Simulation summary

Task: estimate the LDA result for a freestanding sheet of ZrSSe.
Answer: harmonic average of the effective mass of holes over crystal directions 0.185 m_e